Formula & Symmetry & System & Method & Remark & Result \\
\hline
YSc2Al2N5 & R3m & - & RPBE & - & electron effective mass 0.33 m_e \\
GaAlNP & Pmm2 & - & GGA-PBEsol & - & bulk modulus 122 GPa \\
PdTaNbS6 & - & 2D sheet, uniaxial Δa/a0 = +6%, with a the shortest lattice vector & PW91 & - & density of states within about 0.2 eV of the Fermi level 0.086 states/eV per atom \\
TiV2 & No. 227 & ε = +1.5% along [111], all other strain components zero & GGA-PBEsol & - & density of states within about 0.2 eV of the Fermi level 2.639 states/eV per atom; energy relative to the unstrained cell 1.612 meV/atom; uniaxial stress, positive in tension 2.193 GPa \\
MgTiN2 & No. 194 & - & GGA-PBEsol & - & computed band gap 0.0 eV \\
Al2NP & P3m1 & at 5 GPa & GGA-PBE & - & lowest optical phonon at the zone centre (negative if imaginary) 72.99 cm⁻¹ \\
Mn2ZnCoGe2 & No. 187 & - & PET-OMat-S (machine-learned potential) & - & elastic constant C44 24.73 GPa \\
ZrTa & No. 164 & - & EAM (force field) & doubtful: it relaxed to a cell whose proportions differ from the given one's by over 8% & shear modulus (Hill average) 18.83 GPa; Young's modulus (Hill average) 53.47 GPa; elastic constant C11 131.8 GPa; elastic constant C12 116.7 GPa; elastic constant C13 77.55 GPa; elastic constant C33 190.9 GPa \\
Sc3Al2N5 & No. 12 & (100) in-plane biaxial strain of +1.5% & r²SCAN & - & electron effective mass 0.37 m_e \\
H2SnMoO6 & R-3 & - & GGA-PBE & - & hole mass (harmonic mean over directions) 1.141 m_e \\
MgO & - & sheet & GGA-PBEsol & - & electron affinity 2.0 eV \\
Bi4AsO4I & No. 12 & - & r²SCAN & - & formation energy -0.9 eV/atom \\